- Zn7Ge(SH)12Cl4(100) slab [C2]: r²SCAN E_surf 0.19 J/m2
- LiMgSbO4 [I-42d]: r²SCAN ΔE_f -2.17 eV/atom
- KCuPtS3 [C2/m]: r²SCAN D_calc 5.14 g/cm3, energy above the lowest-energy combination of other phases 34 meV/atom, atomisation energy per atom 3.89 eV/atom
- Pb15MoO16 [I4mm]: r²SCAN D_calc 8.58 g/cm3, atomisation energy per atom 4.12 eV/atom
- Ba2SrIrO6(010) slab [C2/m]: HSE06, as a correction to r2SCAN (remark: about 1.9 eV less on a face of like energy) electron affinity χ calculated with HSE06 3.81 eV, HSE06 ionization potential 5.72 eV
- Ag2Hg4Cd2In2TeS9 [C2]: r²SCAN clamped-ion permittivity ε_∞ computed with the r2SCAN functional 8.22
- Hf3TlB5 [P-6m2]: r²SCAN magnetization M 0.00 Bohr magnetons per atom
- Bi5Ir3Mo12O48(10-14) slab [R3]: r²SCAN cation-site H2O adsorption energy -1.79 eV, cation-site NH3 adsorption energy -2.53 eV, cation-site adsorption energy of H2O relative to that of NH3 0.74 eV
- Zr5Sb4 [P63/mcm]: GGA-PBEsol magnetization M 0.00 Bohr magnetons per atom
- Li7NbO6 [R3]: r²SCAN bulk modulus B 102 GPa
- NaPaO3(10-14) slab [R3c]: r2SCAN+rVV10 E_surf 1.27 J/m2
- RbYHf2O6 [P4/mmm]: r2SCAN+rVV10 bulk modulus B 78 GPa
- Ni3As [Cmcm]: r²SCAN calculated VBM–CBM gap 0.00 eV
- barium diselenide(10-1) slab [C2/c], slab: large: the study of adsorption in HSE06 (starting from r2SCAN+rVV10's structures) E_ads(H) from HSE06 0.72 eV
- Lu3Ta12NbO36 [Pm]: r²SCAN (remark: the magnetic order is undecided) maximum magnetic moment on an individual atom 1.01 μB, μ_0M_s 0.04 T, ferromagnetic stabilization energy relative to the lowest competing magnetic order 0.0 meV per magnetic atom
- Y2CrO6 [P42/nnm]: r²SCAN shear modulus 25 GPa, Young's modulus of elasticity 70 GPa